First-principles data

Within DFT-PBEsol, LaAs (F-43m) (at 1 GPa) is found to have a relative enthalpy (rocksalt structure taken as zero) of 627.7 meV atom⁻¹.
Within DFT-r2SCAN, KLiNb₂O₆ (C2, no. 5) ((001) in-plane biaxial strain of +1.6%) is found to have a cell volume per atom of 14.3 Å3/atom.